Computed values

crystal; symmetry; case; functional; defect formation enthalpy ΔHf [eV]
tetragonal Ca4SiTe2; I-42d; neutral vacancy on the Te sublattice, Te-rich; r2SCAN+rVV10; 4.30